DFT (r2SCAN) run on alpha-quartz germania, (Al(Ge)–H(i)) defect complex, charge 0, C1 symmetry, local vibrational mode: the highest of 6, mainly a stretch of O-H (remark: the neighbours' giving way would lower it by roughly 2%) finished: 1D anharmonic fundamental frequency along this mode = 3218 cm-1, ν_anh(0→2) = 6188 cm-1, anharmonic fundamental ν01 after H → D isotopic substitution = 2390 cm-1, hydrogen-to-deuterium ratio of anharmonic vibrational wavenumbers = 1.346, anharmonic frequency shift relative to the harmonic value = -6.5 %